DFT results

With r²SCAN, we obtain for a nearest-neighbor Sn(Si)–N(Si) pair in diamond cubic silicon (charge +1, C3v symmetry, local vibrational mode: the only one, 2-fold degenerate) (remark: may depend on the cell's size and k-points) a fraction of the mode's kinetic energy localized on the defect's N atom of 0.28, a squared amplitude of the normalized mass-weighted eigenvector on a Si atom 1.96 Å from the defect N, largest of 3 such values of 0.04, a squared amplitude of the normalized mass-weighted eigenvector on a Si atom 1.96 Å from the defect N, 2nd largest of 3 such values of 0.04 and a kinetic energy fraction of the mode localised on the 3rd largest contributor of the 3 Si neighbours at 1.96 Å from the defect N of 0.03.
With r²SCAN, we obtain for C(i) in 2H-aluminum nitride (charge -2, Cs symmetry, local vibrational mode: the 2nd highest of 2) (remark: may lie within the host's longitudinal optical band) a fraction of the mode's kinetic energy localized on the defect's C atom of 0.34, a mode kinetic energy fraction on N at 1.53 Å from the defect's C of 0.31, a mode kinetic energy fraction on Al at 1.80 Å from the defect's C of 0.10, a fraction of the mode's kinetic energy on a nearby Al atom of 0.06 and an inclination to the c axis of the motion of the carbon atom in the defect of 61 deg.
Calculations on Si on C's site next to a vacancy of C in 4H-SiC (space group P63mc) (4H polytype, charge 0, C1 symmetry, local vibrational mode: the 2nd highest of 2, in a phonon gap) with r²SCAN yield a fraction of the mode's kinetic energy localized on the defect's Si atom of 0.44, an E_kin(atom)/E_kin(mode) for Si at 2.17 Å from the defect's Si (higher ratio of 2 such atoms) of 0.20, a modal kinetic energy fraction (one Si at 2.21 Å from the defect Si) of 0.14, a kinetic energy distribution (KED) fraction of the mode for Si at 2.17 Å from the defect Si (lower-share atom of 2) of 0.09 and an inclination to the c axis of the motion of the silicon atom in the defect of 68 deg.
Calculations on Si on Hf's site next to a vacancy of O in HfSiO4 (space group I41/amd) (charge +2, Cs symmetry, local vibrational mode: the 5th highest of 5, mostly of atoms other than the defect's Si, in a phonon gap) with r²SCAN (remark: may lie within the host's longitudinal optical band) yield a modal kinetic energy fraction (one Si at 2.65 Å from the defect Si) of 0.25, a fraction of the mode's kinetic energy on an O atom 1.89 Å from the defect's Si (largest fraction among 3 such atoms) of 0.14, a kinetic energy distribution (KED) fraction for the 2nd most contributing of 3 O atoms located 1.89 Å from the defect Si of 0.14, a fraction of the mode's kinetic energy on a nearby O atom of 0.10, a fraction of the mode's kinetic energy localized on the defect's Si atom of 0.06 and a mode kinetic energy fraction on O at 1.83 Å from the defect's Si of 0.03.
With r²SCAN, we obtain for interstitial F next to interstitial H in monoclinic HfO2 (space group P21/c) (charge 0, C1 symmetry, local vibrational mode: the highest of 2, mainly a stretch of O-H) a fraction of the mode's kinetic energy localized on the defect's H atom of 0.94 and a mode kinetic energy fraction on O at 0.97 Å from the defect's H of 0.06.
With r²SCAN, we obtain for a nearest-neighbor H(i)–V(Ga) pair in IGZO (space group P2/m, monoclinic) (Ga and Zn ordered in rows, charge -2, Cs symmetry, local vibrational mode: the 3rd highest of 3, a bend or wag of H across its bond to O) a fraction of the mode's kinetic energy localized on the defect's H atom of 0.86 and a mode kinetic energy fraction on O at 0.98 Å from the defect's H of 0.10.
Calculations on Al(La) in hexagonal lanthanum oxide (charge 0, C3 but nearly C3v symmetry, local vibrational mode: the 2nd highest of 3, mostly of atoms other than the defect's Al) with r²SCAN yield a mode kinetic energy fraction on O at 1.81 Å from the defect's Al of 0.41, a fraction of the mode's kinetic energy on an O atom 1.80 Å from the defect's Al (larger fraction of 2 such atoms) of 0.19, a mode kinetic energy fraction on O at 1.79 Å from the defect's Al of 0.18, a mode kinetic energy fraction on O at 1.80 Å from the defect Al atom (lower value of 2 such neighbors) of 0.16 and a fraction of the mode's kinetic energy localized on the defect's Al atom of 0.04.
With r²SCAN, we obtain for interstitial O next to interstitial O in β-Ga2O3 (space group C2/m) (charge -2, Ci symmetry, local vibrational mode: the only one, mainly a stretch of O-O) a KE(O)/KE(mode) for one of the defect's two O atoms of 0.49 and a proportion of the vibrational mode's kinetic energy carried by the other atom of the defect's O pair of 0.49.
With r²SCAN, we obtain for a vacancy of As next to interstitial H in zinc-blende AlAs (space group F-43m) (charge -2, Cs symmetry, local vibrational mode: the 2nd highest of 4, a bend or wag of H across its bonds to Al and Al) (remark: less sure, as it changed much in a smaller cell) a fraction of the mode's kinetic energy localized on the defect's H atom of 0.89 and an angle between ⟨110⟩ and the displacement of the defect H atom of 0 deg.
Calculations on a nearest-neighbor H(i)–Si(Ge) pair in diamond-cubic germanium (space group Fd-3m, cubic) (at the measured lattice, charge -1, C3v symmetry, local vibrational mode: the 3rd highest of 3, 2-fold degenerate) with r²SCAN (remark: the cell may be too small) yield a fraction of the mode's kinetic energy localized on the defect's Si atom of 0.80, a squared amplitude of the normalized mass-weighted eigenvector on a Ge atom 2.38 Å from the defect Si, largest of 3 such values of 0.06, a squared amplitude of the normalized mass-weighted eigenvector on a Ge atom 2.38 Å from the defect Si, 2nd largest of 3 such values of 0.06 and a kinetic energy fraction of the mode localised on the 3rd largest contributor of the 3 Ge neighbours at 2.38 Å from the defect Si of 0.06.
With r²SCAN, we obtain for a nearest-neighbor C(Si)–B(Si) pair in α-quartz silica (space group P3_221, trigonal) (charge 0, C1 symmetry, local vibrational mode: the 4th highest of 6) (remark: may lie within the host's longitudinal optical band) a fraction of the mode's kinetic energy localized on the defect's C atom of 0.47, a fraction of the mode's kinetic energy on an O atom 1.34 Å from the defect's C (larger fraction of 2 such atoms) of 0.14, a mode kinetic energy fraction on O at 1.34 Å from the defect C atom (lower value of 2 such neighbors) of 0.08 and an inclination to the c axis of the motion of the carbon atom in the defect of 74 deg.
With r²SCAN, we obtain for a nearest-neighbor Ti(Si)–Mg(Si) pair in β-silicon nitride (space group P6_3/m, hexagonal) (charge -2, C1 symmetry, local vibrational mode: the 4th highest of 4, mostly of atoms other than the defect's Mg, in a phonon gap) a mode kinetic energy fraction on N at 1.95 Å from the defect's Mg of 0.36, a fraction of the mode's kinetic energy on a nearby Ti atom of 0.11, a mode kinetic energy fraction on the larger contributor of 2 nearby Si atoms of 0.08, a fraction of the mode's kinetic energy localized on the defect's Mg atom of 0.03 and a normalised kinetic energy distribution (KED) weight of the Si atom contributing less to the mode out of 2 nearby of 0.03.
Calculations on a nearest-neighbor F(N)–B(Ga) pair in wurtzite gallium nitride (space group P6_3mc, hexagonal) (charge +2, Cs symmetry, local vibrational mode: the 6th highest of 9, mostly of atoms other than the defect's B and F, in a phonon gap) with r²SCAN yield a mode kinetic energy fraction on N at 1.52 Å from the defect's B of 0.43 and a mode kinetic energy fraction on N at 1.53 Å from the defect's B of 0.40.
Calculations on C on O's site next to interstitial H in α-Al2O3 (space group R-3c) (charge -1, C1 symmetry, local vibrational mode: the 2nd highest of 4, a bend or wag of H across its bond to C) with r²SCAN yield a fraction of the mode's kinetic energy localized on the defect's H atom of 0.94 and an inclination to the c axis of the motion of the hydrogen atom in the defect of 44 deg.
With r²SCAN, we obtain for a nearest-neighbor H(i)–Mg(Zn) pair in wurtzite zinc oxide (charge +1, Cs symmetry, local vibrational mode: the 7th highest of 7 found about its light atoms, in a phonon gap) a fraction of the mode's kinetic energy localized on the defect's Mg atom of 0.33, a fraction of the mode's kinetic energy on a nearby Zn atom of 0.08, a mode kinetic energy fraction on O at 0.97 Å from the defect's H of 0.07, a mode kinetic energy fraction on O at 1.96 Å from the defect's Mg of 0.07, a fraction of the mode's kinetic energy on an O atom 1.94 Å from the defect's Mg (larger fraction of 2 such atoms) of 0.04 and a mode kinetic energy fraction on O at 1.94 Å from the defect Mg atom (lower value of 2 such neighbors) of 0.03.
With r²SCAN, we obtain for a nearest-neighbor H(i)–N(Se) pair in cubic zinc selenide (charge 0, C3v symmetry, local vibrational mode: the 3rd highest of 4, 2-fold degenerate) a fraction of the mode's kinetic energy localized on the defect's N atom of 0.81, a fraction of the mode's kinetic energy localized on the defect's H atom of 0.09, a squared amplitude of the normalized mass-weighted eigenvector on a Zn atom 1.99 Å from the defect N, largest of 3 such values of 0.03, a squared amplitude of the normalized mass-weighted eigenvector on a Zn atom 1.99 Å from the defect N, 2nd largest of 3 such values of 0.03 and a kinetic energy fraction of the mode localised on the 3rd largest contributor of the 3 Zn neighbours at 1.99 Å from the defect N of 0.03.